{"compound": "normal spinel Mg₂TiO₄", "method": "HSE06", "calculated E_g^dir [eV]": 6.305}
{"compound": "Si₅GeN₈", "space_group": "Pm", "system": "+1.5% uniaxial strain along [100]", "method": "HSE06@PBE", "calculated E_g^dir [eV]": 5.643}